Q: What does DFT (PBEsol) give for a neutral Te monovacancy (V_Te) (site 2 of 2) in Y8CuTe4Se3 (space group R-3m) (vs. pure elements, 32 atoms/cell)?
A: The defect formation energy is 3.5 eV.

Task: estimate the DFT (PBEsol) result for TiNi9Zn2 (space group P4/mmm).
Answer: density of states within about 0.4 eV of the Fermi energy 1.078 states/eV per atom, spin polarization near EF -28.66 % and maximum local spin moment 0.405 μB

Q: What does r2SCAN+D3(BJ) give for a Br-on-S substitution (Br_S) (site 3 of 3) in W2S3Se (space group Imm2) (on 1 of 12 sublattice sites)?
A: The a-axis length is 3.195 Å, the lattice parameter b is 25.53 Å, the c-axis lattice parameter is 5.539 Å, the average distance from the dopant site to its 3 nearest neighbors is 2.639 Å and the relative change in volume per atom is 1.107 %.

Task: estimate the HSE06+D3(BJ) result for an isolated sheet of Hf2VSnSe8 (space group P2/m) (2-layer slab) (remark: not the ground state).
Answer: E_vac − E_CBM 5.5 eV

Q: What does DFT (PBEsol) give for Cd3S2Se (space group C2/c)?
A: The average volume per atom is 21 A^3/atom.

Task: estimate the PET-MAD-S 1.6 (machine-learned potential) result for Cu substituting for Au in A15 Zr3Au (space group Pm-3n) (1 in 8).
Answer: substitutional energy 1.5 eV

Q: What does HSE06 hybrid DFT give for Li2PbGeCl6 (space group R3)?
A: The a-axis length is 6.918 Å and the c-axis lattice parameter is 18.59 Å.

Task: estimate the MACE-MPA-0 (machine-learned potential) result for a neutral Pd-on-Sc antisite defect (Pd_Sc) in Sc3Pd2In4 (space group P-6) (vs. pure elements, 27 atoms/cell).
Answer: defect formation energy 0.8 eV